Formula	Symmetry	Theory	Hole conductivity effective mass (directional harmonic mean) [m_0]
LaBiAl2O6	P-3m1	WC	1.974